DFT results

r2SCAN+rVV10, with faces that a learned potential relaxed and DFT didn't gives BiIn3Te2 (space group I4/mmm) a nanoparticle formation energy ΔEf at a size of 5 nm, using slab models relaxed only with a machine-learned interatomic potential of -0.169 eV/atom.

HSE06 gives wurtzite MgTe a calculated band gap of 3.30 eV. Measurements on MgTe (P63mc) find a band gap of 3.49 eV (β, wurtzite, direct).

r2SCAN0 predicts that Sr7Zr8Sb(BO3)16 (space group P1) (remark: the magnetic order is undecided) has a magnetic moment per atom of 0.01 Bohr magnetons per atom.

G0W0 with spin-orbit coupling gives Sr2ZnWO6 (space group P2_1/c) a calculated band gap of 4.92 eV.

r2SCAN gives the Nb7B6C3(111) surface (space group Cmmm) an E_surf of 2.27 J m-2.

r2SCAN gives α-GaF3 a calculated minimum direct energy gap of 6.24 eV. Experiment gives it a band gap of 9.6 eV (rhombohedral).

r2SCAN gives NaTc3Sb2 (space group C2/m) a magnetic moment per atom of 0.00 Bohr magnetons per atom.

r2SCAN gives UNiRu2 (space group P4/mmm) a bulk modulus B0 of 234 GPa.

r2SCAN, against HSE06's band edges predicts that an Al_i center in La3Al5O12 garnet has a depth of the defect's deepest level from the nearer band edge of 1.27 eV.

r2SCAN+rVV10 gives Cd5TeSe4 (space group P3m1) a ρ of 5.64 g/cm³, an E_hull (compound itself excluded from the hull) of 12 meV/atom and an atomisation energy per atom of 2.67 eV/atom.

BEEF-vdW, on RPBE's structures gives the Ca2Rh3P3(001) surface (space group Immm) a BEEF-vdW adsorption energy of CO of -1.05 eV.

r2SCAN+rVV10 gives CoTe (space group F-43m) an enthalpy of formation of 0.05 eV/atom. In experiments on CoTe (NiAs type, P63/mmc), the formation enthalpy is -37.6 kJ/mol (298 K).

r2SCAN gives the NaSr2Pd(20-1) surface (space group C2/m) an E_surf of 0.33 J m-2.

r2SCAN predicts that Sc6Co5Ru (space group Immm) has a magnetic moment per atom of 0.00 Bohr magnetons per atom.

r2SCAN gives Gd11BiAl20O48 (space group F222) an enthalpy of formation of -3.44 eV/atom.

r2SCAN gives LiZr2N3 (space group Immm) a lowest energy change on exchanging the positions of two dissimilar atoms of 1.47 eV.